{"compound": "AlN", "space_group": "Fm-3m", "system": "+2.4% biaxial strain in the (001) plane", "method": "WC", "calculated VBM–CBM gap [eV]": 3.89, "observed": "unstrained AlN (wurtzite, P63mc): band gap 6.2 eV (298 K)"}